{"formula": "Si39BC39As", "sg": "P1", "xc": "r2SCAN meta-GGA", "mean atomic volume [Å3/atom]": 10.4}